Ba2Pt2In (space group #71) by DFT (r2SCAN) → Js 0.034 T, Fermi-level spin polarization -8 %
K3Na3MnCl8 (space group #166) by r2SCAN+U+rVV10 → Js 0.15 T
Ni5O4(AsO4)2 (space group #5) by r2SCAN+U → Js 0.12 T
V6Fe7 (space group #166) by DFT (r2SCAN) → Js 0.57 T, Fermi-level spin polarization -24 %
Nb2CrFe (space group #123) by DFT (r2SCAN) → Js 0.26 T, Fermi-level spin polarization 15 %
MnFe14Co (space group Cmmm) by DFT (r2SCAN) → Js 2.62 T, Fermi-level spin polarization -58 %
Ba5Ag3 (space group #130) by DFT (r2SCAN) → Js 0.002 T, Fermi-level spin polarization 0.0 %
Mn6FeCo5 (space group #71) by DFT (r2SCAN) → Js 1.89 T, Fermi-level spin polarization 88 %